DFT results

When Cs4Sn3PbSb4 (P3m1) (-2.4% biaxial strain in the (10-10) plane, other dimensions held) is calculated with DFT-PBEsol, the lowest optical phonon at the zone centre (negative if imaginary) is 28.23 cm⁻¹. When magnesium thioaluminate (MgAl2S4) (R-3m, rhombohedral) is calculated with MACE-MPA-0+D3(BJ) (machine-learned potential), the lowest optical phonon at the zone centre (negative if imaginary) is 54.61 cm⁻¹. When Cs2Hg3Ti2S8 (P-1, triclinic) is calculated with MACE-MPA-0 (machine-learned potential), the lowest optical phonon at the zone centre (negative if imaginary) is 24.44 cm⁻¹. As measured, Nb0.6Mo0.4 (alloy, bcc, Im-3m) has an electron–phonon coupling constant of 0.41 (by McMillan's formula). When Nb3Mo2 (I4/mmm, tetragonal) is calculated with DFT-PBEsol, the lowest optical phonon at the zone centre (negative if imaginary) is 93.53 cm⁻¹, the resistivity from phonons at 300 K (in the basal plane) is 5.348 μΩ cm, the resistivity from phonons at 300 K (along c) is 7.349 μΩ cm, the electron-phonon coupling constant λ is 0.326 and the electrons' mean free path at 300 K is 12.03 nm.